Calculated properties

Compound & Symmetry & Functional & Result \\
\hline
SrMg$_{11}$Pt & No. 12 & r²SCAN & formation energy -0.19 eV/atom \\
Li$_{2}$CoCr$_{2}$O$_{6}$ & No. 12 & HSE & computed single-spin-channel band gap 4.60 eV \\
ScHf$_{4}$Ti & No. 5 & r²SCAN & spectral reflectance R(λ) at 450 nm 55 %; spectral reflectance R(λ) at 550 nm 58 %; spectral reflectance R(λ) at 633 nm 53 %; spectral reflectance R(λ) at 650 nm 53 % \\
MgNbF$_{6}$ & No. 12 & HSE & maximum absolute site-projected moment within Nb spheres 0.50 μB \\